polar orthorhombic (Pca21) ZrO2 with La on 12.5% of the cation sites, Si on 6.25% of the cation sites and compensating vacancies on 3.12% of the O sites, stress-free, one quasi-random Zr26La4Si2O62 cell, single domain, axis 1 the long one and 3 along the polarization as counted from fluorite by DFT (PBEsol) (remark: not checked against measurements; the polar phase is strongly distorted) -> elastic constant C11 250 GPa, elastic constant C22 297 GPa, elastic constant C33 283 GPa, elastic constant C23 105 GPa, elastic constant C13 85 GPa, elastic constant C12 107 GPa
gaseous TiMe, name: methyltitanium by binary-encounter-Bethe (BEB) theory on Hartree-Fock orbitals with an ωB97M-V threshold (remark: not checked against measurements; Hartree-Fock's electronic state may differ from DFT's) -> peak total electron-impact ionization cross section 8.10 Å², electron energy at the peak of the ionization cross section 59 eV
ferroelectric orthorhombic HfO$_{2}$, $\mathrm{Si_{Hf}}$, charge -1, spin 1/2, about C1 symmetry, nucleus: O with 3 Hf at 2.08 to 2.14 Å, 2.6 Å from the atom with the most spin by PBEsol on HSE06 geometries (remark: the electron may be partly the host's own) -> isotropic ¹⁷O hyperfine coupling a -45.8 MHz, axial ¹⁷O hyperfine coupling b (A∥ = a + 2b) -4.77 MHz, quadrupole coupling eQVzz/h of ¹⁷O -1.01 MHz, net spin on the atom (in its Voronoi cell) 0.052 electrons
electron-induced heterolytic cleavage MoH$_{2}$F$_{4}$ → MoH$_{2}$F$_{3}$⁺ + F⁻ with isomerization of the cation in the gas phase by ωB97M-V//ωB97X-D3(BJ) (remark: not checked against measurements) -> thermochemical threshold energy at 0 K 9.00 eV
wurtzite-structure AlN with 16.7% of its cation sites occupied by Lu, (0001) film, +3% biaxial strain, one Al$_{40}$Lu$_{8}$N$_{48}$ SQS by DFT-LDA (remark: not checked against measurements) -> static permittivity perpendicular to c (at fixed strain) 9.44, static permittivity along c (at fixed strain) 12.65
(100)-oriented anatase TiO$_{2}$/SiO$_{2}$ superlattice, 1 and 1 cation planes in turn, stress-free, space group P21/m, the ideal anatase cell's axes, single domain at 0 K and fixed strain by DFT (PBEsol) (remark: the same calculation in r2SCAN+rVV10 missed its lab check) -> mean static permittivity 14.5, static permittivity normal to the layers 15.3, static permittivity along a 15.4, static permittivity along b 17.2, static permittivity along c 10.9
low-density amorphous InGaZnO$_{4}$ (4.75 g/cm³), H atom (neighbours Zn at 1.84 Å (which has 4 O), In at 2.00 Å (5 O), In at 2.07 Å (4 O); nearest O at 2.53 and 2.76 Å; H at 2.19 Å) at an O vacancy holding two H (charge 0; as two H on metals; the missing O was bonded to 2 In, 1 Ga and 1 Zn; nearest metals Zn at 2.0 Å, Ga at 2.4 Å, In at 2.5 Å, In at 2.5 Å and Ga at 3.3 Å) by LAK on r2SCAN geometries (remark: such values missed their lab check, which had only other elements; a learned potential made the glass; the sign means little, as η is near 1) -> quadrupole coupling C_Q of ²H -0.035 MHz, field-gradient asymmetry η 0.93
TiN(111), with a full layer of F in the places of the next N, surface Ti atom (bonded to 3 N and 3 F; 1.3 Å below the surface's top heavy atom; one of 12 alike) by r2SCAN ΔSCF on r2SCAN+rVV10 geometries (remark: its lab check passed, but had no case like this; an idealized termination) -> core-level Ti 2p3/2 binding-energy shift (relative to the substrate's own line) -0.21 eV, initial-state part of the Ti 2p3/2 shift (relative to the substrate's own line) 0.03 eV, final-state (screening) part of the Ti 2p3/2 shift (relative to the substrate's own line) -0.24 eV
ZnTe (F-43m), Te vacancy at the intrinsic stacking fault on (111), charge 0 by r2SCAN meta-GGA (remark: not checked against measurements; a lower structure may be missing) -> segregation energy (on the site nearest the fault plane, negative if bound) -0.007 eV
β-Si$_{3}$N$_{4}$ (P6$_{3}$/m, hexagonal), $\mathrm{Ge_{Si}}$–$\mathrm{Va_{N}}$ center, 3-coordinate N site, mean N–Si bond length 1.74 Å, spin-only moments 1 μB (charge -2) and 0 μB (charge -3), charge -2 in a higher-lying local minimum by DD-r2SCAN (remark: it has rearranged away from the named sites) -> transition level above valence band (-2/-3) 4.69 eV, transition level below conduction band (-2/-3) 2.26 eV
the gas-phase reaction SiBr3CH3 → SiBr2CH3 + Br by a collision-limit estimate on ωB97M(2)//PBE0-D3(BJ) with Lindemann falloff (remark: not checked against measurements) -> log10 of an upper bound on the rate constant in s⁻¹ (300 °C, in 100 Pa of N2) -17.9
gaseous TaF5(NHMe2)⁻, doublet, anion of: (dimethylamine)pentafluorotantalum by ωB97X-D3(BJ) -> highest Hirshfeld spin population on one F atom 0.06, Hirshfeld spin population on the dimethylamine ligand 0.04
reaction (MeCp)* + O* → cyclo[C(CH2)CHCHCHCH]* + OH* on Ir(211) by harmonic transition-state theory on rev-vdW-DF2 (remark: this method missed its lab check on barriers) -> log10 of the forward rate constant in s⁻¹ (200 °C, per site at unit coverages) -0.9, log10 of the forward rate constant in s⁻¹ (300 °C, per site at unit coverages) 1.4, log10 of the forward rate constant in s⁻¹ (400 °C, per site at unit coverages) 3.1, log10 of the backward rate constant in s⁻¹ (300 °C, per site at unit coverages) -0.3
the gas-phase dissociative ionization e⁻ + Rh(acac)(cod) → Rh(cod)⁺ + acac + 2 e⁻, acac: acetylacetonato, cod: 1,5-cyclooctadiene by PBE0-D3(BJ)//ωB97X-D3(BJ) (remark: not checked against measurements) -> thermochemical threshold energy at 0 K 10.14 eV
InPd$_{2}$Ca$_{2}$ (C2/c, monoclinic), r²SCAN geometry, b < c < a setting by HSE06 hybrid DFT -> product ρλ of resistivity and mean free path (constant mean free path, from the conductivity's mean over directions) 31.7 ×10⁻¹⁶ Ω m²
splitting of Zn(C$_{2}$H$_{5}$)F* into co-products ZnF* and C$_{2}$H$_{5}$* on the (0001) face of ruthenium by optB88-vdW//rev-vdW-DF2 (remark: the same calculation in rev-vdW-DF2 missed its lab check; the saddle is mainly another motion than the bond's breaking) -> activation barrier from the adsorbed reactant 0.23 eV, energy of the transition state relative to the gas-phase reactant -1.30 eV